DFT results

| compound | case | theory | remark | Et − Ev (+2/+1), a-InGaZnO4 [eV] |
|---|---|---|---|---|
| oxygen vacancy with incorporated nitrogen near the interface of amorphous SiO2 on amorphous InGaZnO4, model 2 | 0.5 Å into the amorphous SiO2 from interface 2 | r2SCAN | one site in one model; a metastable level in HSE06; includes a wider rearrangement of the stack; the same calculation in HSE06 missed its lab check | 1.28 |